Computed values

CoNiGeSi (Pmm2, #25) | PET-OMat-S (machine-learned potential) (remark: doubtful: it relaxed to a cell whose proportions differ from the given one's by over 8%) | volume per atom: 12.3 Å^3/atom
Si5Ge2C (P-42m, #111) | r²SCAN+rVV10 | volume per atom: 17.7 Å^3/atom
ordered Hf0.5Zr0.25Ti0.25NBr (Fmm2, #42) | PBE+D3(BJ) | volume per atom: 20.4 Å^3/atom
ordered Al0.75In0.25As0.5Sb0.5 (Fmm2, #42) | PET-OMAD-S+D3(BJ) (machine-learned potential) | volume per atom: 26.3 Å^3/atom
ordered MgSi0.75Ge0.25N2 (P1, #1) | DFT (PBEsol) | volume per atom: 10.9 Å^3/atom
ordered LiGaSi0.5Ge0.5 (P-4m2, #115) | optB86b-vdW | volume per atom: 17.4 Å^3/atom
Ge5Si (Imm2, #44) | PET-MAD-S 1.6 (machine-learned potential) | volume per atom: 22.4 Å^3/atom
ordered Sn0.5Ge0.5 (F-43m, #216) | DFT (PBEsol) | volume per atom: 28.5 Å^3/atom
ordered In0.5Ga0.5P0.5As0.5 (R3m, #160) | MACE-MPA-0 (machine-learned potential) | volume per atom: 25.2 Å^3/atom
InAlO3 (R-3c, #167) | DFT (PBE) | volume per atom: 10.4 Å^3/atom
rhombohedral CsGeBr3 | SevenNet-0 (machine-learned potential) | volume per atom: 39.2 Å^3/atom
WGeSi (Cm, #8) | DFT (PBEsol) | volume per atom: 14.2 Å^3/atom